compound, symmetry, case, method, remark, result
SnO, P4/nmm, "litharge structure, in tension along [001], other stresses relaxed", r²SCAN+rVV10, -, "lowest phonon frequency (over a small supercell's wavevectors without the translations, negative if imaginary, at 11.2% tensile strain) 1.27 THz"
amorphous InGaZnO_x (In/Ga/Zn molar ratio 1/3/6), -, "O atom (bonded to 1 In, 1 Ga and 2 Zn; 3.26 Å from the defect) at interstitial H (charge -1; as a hydroxyl; nearest metals Zn at 2.6 Å, Zn at 2.6 Å, Zn at 2.6 Å, Ga at 2.6 Å and Zn at 2.8 Å)", LAK on r²SCAN geometries, "such values missed their lab check; a learned potential made the glass; it may ionize in a larger cell; metals trap two of the electrons, and in HSE06 such forms are almost never as stable as charge +1; includes a lasting rearrangement of the glass", quadrupole coupling C_Q of ¹⁷O 2.66 MHz
cubic C1 Hf1, "Fm-3m, cubic", "neutral hafnium vacancy, rich limits from the elemental reference phases or the onset of spontaneous vacancy formation, neglecting secondary compound phases", optB86b-vdW on r²SCAN geometries, not checked against measurements; the vacancy reconstructs, formation energy (Hf-rich) 8.36 eV; formation energy (C-rich) 6.94 eV
"thermal ALD of HfN on Hf/N-terminated HfN(100) from HfCpCl3, then N2H4", -, "doses: 10 Pa for 2 s then 100 Pa for 10 s, with 5 s purges", a mean-field microkinetic model on r²SCAN+rVV10//rev-vdW-DF2 (worse than guessing on published processes), "this model missed its lab check; the model lacks some of a nitride's states, so a lack of growth may be false; growth from the precursor alone may be false; the model has no sink for the precursor's carbon, so any that stays limits growth; saturation is unsure, as dense layers rebuild the surface; no growth of HfN, with solid C favoured; that may be false, as this functional puts deposition too far uphill", net Hf growth per cycle (300 °C) 0.00 atoms/nm²; net N growth per cycle (300 °C) 0.00 atoms/nm²; net Hf growth per cycle (400 °C) 0.00 atoms/nm²; net N growth per cycle (400 °C) 0.00 atoms/nm²
solid Fe(C4H6O2)(CO)4 (C4H6O2 has SMILES C=CC(=O)OC), -, "crystalline molecular solid, P21/c symmetry, primitive-cell Z = 4", PBE0-D4//rev-vdW-DF2, the same calculation in rev-vdW-DF2 missed its lab check on differences between like compounds, static sublimation energy (no vibrations) 85.2 kJ/mol; sublimation enthalpy at 298 K (estimated as the static energy minus 2RT) 80.3 kJ/mol; D4 dispersion part of the static sublimation energy 83.5 kJ/mol
diamond cubic Si, -, "platinum-hydrogen pair (Pt_{Si}–H_{i}), lowest-energy structure taken separately for each charge", HSE, the spin is unsure, "lowest principal value of the elastic dipole (positive if it expands the crystal) (charge -1, Fermi level at the valence band top) -8.0 eV; middle principal value of the elastic dipole (positive if it expands the crystal) (charge -1, Fermi level at the valence band top) 0.8 eV; highest principal value of the elastic dipole (positive if it expands the crystal) (charge -1, Fermi level at the valence band top) 8.2 eV"
short-circuited IrO2(100)/Hf0.5Zr0.5O2(001)/IrO2(100) capacitor with a polar Pca2_1 film and O-terminated electrodes, -, "8 cation planes thick, ordered alloy, rutile IrO2 strained to fit the film, abrupt single-domain model, polarization counted from cubic fluorite, with 1/2 O added for each outermost cation at its top interface, polarized toward the top interface", PBEsol with a finer k-mesh on r²SCAN+rVV10 geometries, not checked against measurements; an electrode reconstructed; the reference film became distorted at an interface; includes any change in the interface's reconstruction, "energy change from the stoichiometric interface (relative to O2 at 0 K, uncorrected) -0.96 eV per O added"
"Ir_Nb in NbSi2(10-12) (Si-terminated, site depth 4.1 Å)", -, -, RPBE on rescaled rev-vdW-DF2 geometries, the same calculation in rev-vdW-DF2 missed its lab check on pure metals, "substitution energy (Ir taken from solid Ir, Nb returned to solid Nb) 0.96 eV"
Hf1 O4 Zr1, "Pc, monoclinic", "nitrogen-silicon pair (N_{O}–Si_{Hf}), polar orthorhombic phase, Hf and Zr in alternate (001) planes, charge +2, spin 1/2, on the O site with 2 Hf and 2 Zr at a mean 2.19 Å, about C1 symmetry, nucleus: O with 1 Hf at 2.05 Å and 2 Zr at 2.05 to 2.13 Å, 2.87 Å from the atom with the most spin", DD-PBE0 on HSE06 geometries, -, isotropic ¹⁷O hyperfine coupling a -3.22 MHz; axial ¹⁷O hyperfine coupling b (A∥ = a + 2b) -1.27 MHz; quadrupole coupling eQVzz/h of ¹⁷O 1.17 MHz; net spin on the atom (in its Voronoi cell) 0.007 electrons
(101)-oriented anatase-phase TiO2 with HCl adsorbed on its previously bare surface at an areal density of 7.8 nm⁻², -, "removal of one surface atom as H2O(g), in-plane supercell area: 1.16 nm2", rev-vdW-DF2//r²SCAN+rVV10, "not checked against measurements; a rebuilt layer, which a real surface needn't reach; an upper bound", "removal energy (at the easiest site found, with any ligands taken from the surface) 0.59 eV"
baddeleyite-type HfO2, -, "zirconium-hydrogen pair (Zr_{Hf}–H_{i}), charge 0, spin 1/2, about C1 symmetry, nucleus: Hf with 7 O at 2.04 to 2.26 Å, 5.67 Å from the atom with the most spin", DD-PBE0 on HSE06 geometries, hardly checked against measurements for such a metal; this charge is never the stable one; the isotropic part lacks core polarization, isotropic ¹⁷⁷Hf hyperfine coupling a 8.76 MHz; axial ¹⁷⁷Hf hyperfine coupling b (A∥ = a + 2b) -0.22 MHz
reaction Ir(CH2CHCHCH2)(Cp)* → Ir(CH2CHCHCH2)* + (Cp)* on Ir(211) precovered with 7.7 NH per nm², -, periodic surface cell of 1.82 square nanometres, RPBE//rev-vdW-DF2, "the reactant is unbound in this method, so this means little", activation barrier from the adsorbed reactant 2.08 eV
"Li+Ti co-substituted rocksalt GaN (cation-site fractions: 4.17% Li, 8.33% Ti)", -, "fully relaxed, single Ga42Ti4Li2N48 SQS", r²SCAN, the same calculation in r2SCAN+rVV10 missed its lab check, energy relative to the wurtzite phase 747.5 meV per formula unit
Rh interstitial in a-LaAlO3, -, "charge q = -1, EF − E_VBM = Eg/2, mean of the per-cell minimum-energy sites", r²SCAN+rVV10 on r²SCAN geometries, not checked against measurements; a learned potential made the glass, solution energy (against bulk Rh) 2.94 eV; solution energy (against a free Rh atom) -2.85 eV
cubic C, "Fd-3m, cubic", "substitutional sulfur impurity, charge +1, spin 1/2, about C3v symmetry, nucleus: S with 4 C at 1.69 to 1.82 Å, part of the defect and with the most spin", PBEsol on HSE06 geometries, -, quadrupole coupling eQVzz/h of ³³S 17.0 MHz; net spin on the atom (in its Voronoi cell) 0.335 electrons
additional H atom in a-TaC, -, "one supercell, rate-limiting saddle of the lowest-barrier percolating path, C at 1.44 Å and Ta at 1.86 and 1.88 Å nearby, without ZPE", RPBE on rescaled r²SCAN geometries, not checked against measurements; for H in metallic glasses such barriers are mostly above the measured ones; a learned potential made the glass, "activation energy of permeation (per atom, from H2 gas) 1.38 eV"